Computed values

1. amorphous SiO2 surface with an OH density of 4.1 nm⁻², reaction [C4H10O3P]* + Mo(PhEt)2 → [C4H10O3P]Mo(PhEt)* + PhEt (Mo(PhEt)2 = bis(ethylbenzene)molybdenum) at a full inhibitor layer of butylphosphonic acid (bound by BuPO3H2 + OH* → PC4H10O3* + H2O; 3.4 per nm²), less one molecule per cell,, supercell area 1.45 nm², p_gas = 10 Pa: transition-state theory on r²SCAN+rVV10 (remark: not checked against measurements; no saddle was found; one patch of a glass that a learned potential made; the products lie above the transition state; the slab has a lower form; with estimated vibrations) log10 of the site-normalised net rate (s⁻¹) at 150 °C, parallel reactions not considered -28.4, log10 of the site-normalised net rate (s⁻¹) at 250 °C, parallel reactions not considered -22.7, log10 of the site-normalised net rate (s⁻¹) at 350 °C, parallel reactions not considered -18.8